{"compound": "LiBe2BO4(011) surface", "space_group": "Pnma", "method": "r2SCAN", "surface energy [J/m²]": 1.2}
{"compound": "Pt3Rh6Se16 (platinum rhodium selenide)", "space_group": "P-1", "system": "(001) slab", "method": "r²SCAN+rVV10", "surface energy [J/m²]": 0.5}